DFT results

DFT (r2SCAN) run on H2Na3O6Os (P21/m) finished: largest atomic moment = 0.36 μB, magnetisation = 0.00 T, lead of parallel spins over the best other order = -3 meV per magnetic atom
DFT (r2SCAN) run on Fe3In (Pm-3m) finished: shear modulus = 36 GPa, Young's modulus = 98 GPa
DFT (PBEsol) run on Ge2Ir2Sr (I4/mmm) finished: volume = 18.6 Å³/atom
DFT (r2SCAN) run on MnNi7 (P4/mmm), elements: metals finished: energy of the cheapest swap of two unlike atoms = 0.03 eV